Q: What does r2SCAN+rVV10 give for a surface Al atom (bonded to 3 O, and to N of the adsorbate; 0.4 Å above the adsorbate-free surface's top heavy atom) beside reacted trisilylamine (split into H8NSi3 (on Al and O) and H (on Al)) on bare α-Al2O3(0001) (coverage 0.73 per nm²) (remark: other products may be lower)?
A: The minimum Al–O bond length is 1.71 angstrom, the longest Al–O bond is 1.82 angstrom and the d(Al–N_ads) is 1.91 angstrom.

Q: What does r²SCAN give for an In atom (with a share of the trapped electrons; neighbours O at 2.09, 2.19, 2.24, 2.42 and 2.45 Å; nearest metal Zn at 2.76 Å; 4.7 Å from the defect) at interstitial H (charge -1; as a hydroxyl; nearest metals Zn at 2.4 Å, Ga at 2.5 Å, Ga at 2.7 Å, Zn at 2.9 Å and Zn at 2.9 Å) in amorphous-phase InGaZnO₄ (remark: a learned potential made the glass; it may ionize in a larger cell; metals trap two of the electrons, and in HSE06 such forms are almost never as stable as charge +1)?
A: The increase in s-electron count within the atomic sphere relative to the same atom without the defect is 0.12.

Task: estimate the r2SCAN+rVV10 result for the reaction GeCl2(g) + H* → GeHCl2* (insertion in a surface bond) at a surface Si atom on 2×1-reconstructed silicon (001) surface passivated with hydrogen (A_cell = 2.36 nm²) (remark: not checked against measurements).
Answer: ΔE‡ relative to the adsorbed reactants 1.14 eV, relative energy of the TS (separated reactants = 0) 0.54 eV, Ea,rev 1.55 eV and maximum cumulative rise in energy from any state to a later one on the reaction profile, net of any dips 1.14 eV

Q: What does HSE06 ΔSCF on r2SCAN+rVV10 geometries give for a surface Ge atom (bonded to 3 Ge, and to O of the adsorbate; 0.6 Å below the adsorbate-free surface's top heavy atom) beside intact adsorbed iPrOH on bare Ge(100), with buckled dimers (p(2×2)) (coverage 0.78 per nm²) (remark: a 3p hole stands in for the 3d one)?
A: The BE(Ge 3d5/2) relative to E_vac of the surface prior to adsorption (single-line experimental calibration) is 34.35 eV and the XPS chemical shift of Ge 3d5/2 from the substrate component is 0.53 eV.

Q: What does RPBE//rev-vdW-DF2 give for SiN adsorbed on the Ir(211) surface (remark: the same calculation in rev-vdW-DF2 missed its lab check)?
A: The formation energy relative to NH₃(g), SiH₄(g) and H₂(g) is -0.92 eV.

Task: estimate the transition-state theory on PBEsol result for a single Cu adatom on the Mo(110) surface whose outermost layer is one-quarter Cr (remark: not checked against measurements; the added element's arrangement is assumed).
Answer: hopping rate per path in the easiest direction at 25 °C 22000 s⁻¹, hopping rate per path in the easiest direction at 100 °C 850000 s⁻¹, hopping rate per path in the easiest direction at 250 °C 5.6e+07 s⁻¹ and hopping rate per path in the easiest direction at 400 °C 5.8e+08 s⁻¹

Q: What does r2SCAN+rVV10 give for monoclinic (P21/c) HfO2 with Ce on 6.25% of the cation sites (clamped to the polar phase's (001) plane at -2% biaxial strain, in its own lowest orientation, one quasi-random Hf30Ce2O64 cell)?
A: The ECN of Ce is 6.6, the mean Ce bond length is 2.226 angstrom, the ECN of Hf is 6.7, the mean Hf bond length is 2.110 angstrom, the ECN of O is 3.4 and the mean O bond length is 2.115 angstrom.

Task: estimate the DD-PBE0 on HSE06 geometries result for a Liᵢ-V(Si) pair in low quartz (SiO₂) (charge -2, spin 1/2, about C1 symmetry, nucleus: O with 1 Si at 1.59 Å and 1 Li at 1.86 Å, 2.32 Å from the atom with the most spin) (remark: HSE06, which gave the structure, may spread the hole too far).
Answer: isotropic hyperfine interaction with the oxygen-17 nucleus -102 MHz, oxygen-17 anisotropic hyperfine constant b, defined by A∥ = a + 2b -44.0 MHz, ¹⁷O CQ -5.07 MHz and Voronoi atomic spin population ρ 0.270 electrons

Task: estimate the r2SCAN-D4//ωB97X-D3(BJ) result for the gas-phase electron-impact dissociative ionization As(SH) + e⁻ → As⁺ + SH + 2e⁻ (remark: not checked against measurements; an atom's spin-orbit lowering may be too small).
Answer: thermochemical threshold at 0 K 12.58 eV

Task: estimate the ωB97M-V//ωB97X-D3(BJ) result for gaseous CuCl2⁺ (rearranged, cation of: copper dichloride).
Answer: 2S+1 (ground state) 1

Task: estimate the transition-state theory on r2SCAN+rVV10 result for the reaction [C2F3O2]* + MoO2Cl2 → Cl* + [C2F3O2]MoO2Cl at a full inhibitor layer of CF3COOH (bound by CF3COOH + NH2* → C2O2F3* + NH3; 3.4 per nm²) on amorphous Si₃N₄ with 4.3×10¹⁴ cm⁻² NH₂ and 4.3×10¹⁴ cm⁻² NH (10 Pa gas pressure, 1.16 nm² cell) (remark: not checked against measurements; its edge-sharing tetrahedra may be unusually reactive; one patch of a glass that a learned potential made; the slab has a lower form; with estimated vibrations).
Answer: common logarithm of the net per-site reaction rate in s⁻¹ at 250 °C, competition from other reactions ignored -13.5, common logarithm of the net per-site reaction rate in s⁻¹ at 400 °C, competition from other reactions ignored -10.7 and common logarithm of the net per-site reaction rate in s⁻¹ at 550 °C, competition from other reactions ignored -8.8

Q: What does HISS give for an O vacancy holding two H in amorphous Ga-Zn oxide (Ga:Zn = 1:2) (mean over sites) (remark: a learned potential made the glass; not checked against measurements)?
A: The ΔE_fill per H from H₂ gas, empty vacancy q = 0, filled vacancy q = 0, EF at CBM (negative = energetically favourable) is -0.08 eV and the ΔE_fill per H from H₂ gas, empty vacancy q = +2, filled vacancy q = 0, EF at CBM (negative = energetically favourable) is -0.86 eV.

Q: What does scalar-relativistic r2SCAN give for an isolated H⁰–Sc⁰ atom pair (lowest-energy state found, with respect to the isolated atoms) (remark: not checked against measurements)?
A: The energy relative to the separated atoms at R = 0.05 Å is 4308.9 eV, the energy relative to the separated atoms at R = 0.07 Å is 2754.1 eV, the energy relative to the separated atoms at R = 0.1 Å is 1646.1 eV, the energy relative to the separated atoms at R = 0.125 Å is 1167.1 eV, the energy relative to the separated atoms at R = 0.15 Å is 872.2 eV and the energy relative to the separated atoms at R = 0.2 Å is 540.8 eV.

Task: estimate the GGA-PBEsol result for wurtzite AlN with Sc on 41.7% of the cation sites ((0001) film at +1% biaxial strain, one quasi-random Al28Sc20N48 cell) (remark: not checked against measurements).
Answer: longitudinal sound velocity v33^D 7.84 km s⁻¹

Task: estimate the ωB97M-V//ωB97X-D3(BJ) result for the gas-phase ion-pair formation e⁻ + AsH2(CF3) → AsH(CF3)⁺ (rearranged) + H⁻ + e⁻ (remark: not checked against measurements).
Answer: thermochemical threshold at 0 K 11.12 eV

Task: estimate the r2SCAN-D4//PBE0-D3(BJ) result for the gas-phase reaction YCl2(NiPr2) → YCl2 + NiPr2 (remark: not checked against measurements).
Answer: bond-breaking enthalpy at 298 K 360.7 kJ/mol

Task: estimate the rev-vdW-DF2//r2SCAN+rVV10 result for the reaction [C2H3O2]* + Ru(cymene)(chd) → [C2H3O2]Ru(cymene)* + chd (Ru(cymene)(chd) = (1,3-cyclohexadiene)(p-cymene)ruthenium) at a full inhibitor layer of acetic acid (bound by AcOH → C2H3O2* + ½ H2; 7.6 per nm²), less one molecule per cell, on clean (0001) facet of Ru (in-plane cell area 1.57 nm²) (remark: not checked against measurements).
Answer: E(separated products) − E(separated reactants) 2.60 eV

Q: What does r2SCAN+rVV10 give for wz-AlN with a cation-site Lu concentration of 4.17% (cell relaxed to zero stress, single Al₄₆Lu₂N₄₈ SQS, lowest-energy polarization inversion path found with no imposed uniformity, 48 f.u.)?
A: The transition-state volume per cation is 21.59 Å^3, the c/a ratio at the transition state is 1.614 and the theoretical bandgap (at the transition state) is 4.19 eV.

Task: estimate the r2SCAN ΔSCF on HSE06 geometries result for an As atom (bonded to 2 Al at 2.48 Å and 2 In at 2.62 Å; 2.2 Å into the In0.5Al0.5As from the interface) in a stack of coherently strained In₀.₅Al₀.₅As on In₀.₅Ga₀.₅As(001) (remark: atoms' shifts narrowly missed their lab check; one small model of the interface; the alloy is an ordered stand-in; includes this model's interface dipole).
Answer: core-level shift (CLS) of As 3d from its mean binding energy at interior sites of the In₀.₅Ga₀.₅As -0.05 eV

Task: estimate the r2SCAN+rVV10 result for ZrO₂:N in the monoclinic P21/c phase, N on 3.12% of the anion sublattice, compensating V_O on 1.56% of sites (lattice-matched to the (111) plane of the polar phase at -2% biaxial strain, in its own lowest-energy orientation, Zr₃₂O₆₁N₂ supercell) (remark: the monoclinic phase is strongly distorted).
Answer: mean Z* of Zr 5.31 e, mean Z* of N -3.26 e and mean Z* of O -2.68 e

Q: What does r2SCAN+rVV10 give for 4 ML WS₂ with layer sequence (AbA)(BcB)(CaC)(AbA) (site order bottom to top, uppercase = anion, E_ext = D/ε0 along +z (up), fixed ions) (remark: not checked against measurements)?
A: The slope of the potential step versus applied field (out-of-plane electronic polarizability per unit area divided by ε_0) is 20.41 angstrom.

Task: estimate the harmonic transition-state theory on RPBE//rev-vdW-DF2 result for H scission step SiH₃OC(CH₃)(CHC(CH₃)(O))* → SiH₂OC(CH₃)(CHC(CH₃)(O))* + H* on the (111) facet of Ni (remark: a lower, chelated state may have been missed; it probably has a faster way to split; no saddle was found on the path; further bonds break past the saddle; the reactant is unbound in this method, so this means little).
Answer: base-10 logarithm of the forward reaction rate constant in s⁻¹ at 200 °C 12.8, base-10 logarithm of the forward reaction rate constant in s⁻¹ at 300 °C 13.0 and base-10 logarithm of the forward reaction rate constant in s⁻¹ at 400 °C 13.1

Task: estimate the r²SCAN result for Sr3Tl5 in Cmcm (r2SCAN structure, axes b < a < c).
Answer: ρλ along the a axis at constant λ 33.6 ×10⁻¹⁶ Ω m², resistivity–mean free path product for transport along b, constant-λ approximation 33.1 ×10⁻¹⁶ Ω m², ρλ along the c axis at constant λ 25.6 ×10⁻¹⁶ Ω m² and resistivity-mean free path product ρλ in the constant-λ approximation (from the orientationally averaged conductivity) 30.3 ×10⁻¹⁶ Ω m²

Q: What does r²SCAN give for N on O's site next to Na on Mg's site in MgO in Fm-3m (charge +3, C1 symmetry, local vibrational mode: the 2nd highest of 3, an asymmetric O-N-O stretch) (remark: its lab check passed, but had no case like this)?
A: The harmonic wavenumber ν̃ is 848 1/cm and the harmonic wavenumber after ¹⁴N → ¹⁵N isotopic substitution at the defect N atom is 834 1/cm.

Q: What does B2GP-PLYP-D3(BJ)//ωB97X-D3(BJ) give for the gas-phase dissociative ionization e⁻ + SnMe3(OCH2CF3) → SnMe2(OCH2CF3)⁺ + CH3 + 2 e⁻ (remark: not checked against measurements)?
A: The thermochemical threshold at 0 K is 9.43 eV.

Q: What does r2SCAN-D4//ωB97X-D3(BJ) give for gaseous LuBr (name: lutetium monobromide) (remark: not checked against measurements)?
A: The vertical ionization energy is 6.82 eV and the adiabatic ionization energy (AIE) is 6.76 eV.

Task: estimate the ωB97M-V without VV10//ωB97X-D3(BJ) result for gaseous ReMe4 (name: tetramethylrhenium) (remark: not checked against measurements).
Answer: mean static electronic polarisability 15.1 Å^3

Q: What does r²SCAN give for an O atom (bonded to 3 Ga; 3.87 Å from the defect) at interstitial H (charge +1; as a hydroxyl; nearest metals Ga at 2.4 Å, Ga at 2.5 Å, Ga at 2.6 Å, Ga at 2.7 Å and Ga at 3.2 Å) in amorphous-phase Ga₂O₃ (remark: not checked against measurements; a learned potential made the glass; without the cell's charged background, about 0.2 eV higher per unit of positive charge; with the core hole its sign may differ)?
A: The O 1s XPS binding energy shift (initial-state approximation) referenced to the mean of all O sites in the defect-free film is 0.11 eV and the initial-state ΔBE(O 1s) vs. the same atom without the defect is 0.09 eV.

Task: estimate the r²SCAN result for Mg(Au) in Au in #225.
Answer: relaxation volume V_rel calculated with a supercell of 216 lattice sites -1.1 Å^3, minimum interatomic distance between the defect atom and Au 2.89 angstrom and Bader net charge of the magnesium atom forming the defect 1.66 e

Task: estimate the transition-state theory on r2SCAN+rVV10 result for the reaction AlMe2(OiPr) → AlMe2* + OiPr* (AlMe2(OiPr) = isopropoxodimethylaluminium) on bare TiN(100) (1.16 nm² cell, gas at 10 Pa) (remark: this method missed its lab check on sticking probabilities; with estimated vibrations).
Answer: log10 of the pre-exponential factor for the reaction from the adsorbed state in s⁻¹ at 250 °C 12.0 and log10 k_fwd (k_fwd in s⁻¹, adsorbed reactant) at 250 °C -8.2

Q: What does HSE06 ΔSCF on r2SCAN geometries give for a hydroxyl's O at interstitial H (charge -1; with two electrons trapped on metals) in non-crystalline In-Ga oxide of metal composition In:Ga = 2:1 (remark: a learned potential made the glass; without the cell's charged background, about 0.2 eV higher per unit of positive charge; some sites may ionize in a larger cell; some sites aren't minima in HSE06; some sites include a lasting rearrangement of the glass; most sites are probably less stable than at charge +1)?
A: The average O 1s chemical shift from the mean oxygen binding energy in the defect-free film (8 sites) is 1.16 eV, the O 1s BE shift vs. the defect-free film's O mean (lowest of 8 sites) is 0.15 eV and the highest of 8 site-resolved oxygen 1s binding-energy shifts, with the oxygen mean in the defect-free film taken as zero is 2.10 eV.

Task: estimate the LAK on r2SCAN geometries result for a Ga atom (bonded to 4 O at 1.82 to 1.89 Å) in amorphous In-Ga-Zn-O (In:Ga:Zn = 2:2:1) (sample 6, generated by quenching, no defect introduced) (remark: such values missed their lab check; a learned potential made the glass).
Answer: C_Q(⁷¹Ga) 12.7 MHz